Formula & Space group & Case & Functional & Remark & Electron affinity [eV] \\
\hline
B₄P₃As(112̄0) slab & P3m1, No. 156 & 6.5 Å thick & r²SCAN & - & 4.27 \\
CuTeSeCl & P2₁/c, No. 14 & atomically thin sheet, N = 2 layers & r2SCAN+D3(BJ) & - & 4.42 \\
MgHgS2 & - & (010) film, about 9 Å thick (on the ordered crystal's own axes), with Zn for the outermost Hg & HSE & - & 3.79 \\
CoTlCl₃(101̄0) slab & P6₃/mmc, No. 194 & 5.9 Å thick & HSE & doubtful: this k-mesh is coarse for a metal & 3.22 \\
Ga2AlAsSe3 & Cm & (010) surface, 9.7 Å film & r²SCAN & doubtful: the cell's symmetry or starting geometry may have kept it from a lower structure & 4.04 \\
BiLi₉Sb₂(001) slab & Immm, No. 71 & 13.9 Å thick & HISS+SOC & - & 2.59 \\
AlInPSb(112̄0) slab & P3m1, No. 156 & 8.5 Å thick & HSE06@PBE & - & 3.60 \\
FeFr₃F₆(110) slab & Fm3̄m, No. 225 & 10.1 Å thick & r²SCAN & - & 3.16 \\